Simulation summary

At the mTASK level, MgPbSnSe₃ (112̄0) [P3m1] (4.1 Å film) shows a conduction band minimum below the vacuum level of 1.9 eV.
At the GAM level, LaSc₂Al₂ (100) [P4/mbm] (12.8 Å film) shows a WF of 3.8 eV.
At the DFT-PBEsol level, IrRh₂CoAl₄ (112̄0) [R3̄m] (10.4 Å film) shows a WF of 5.0 eV.
According to WC, Zr substituting for Hf in Hf2VRh5 [Pbam] (1 in 8) has an average DOS within approximately ±0.4 eV of the Fermi level of 0.756 states/eV per atom.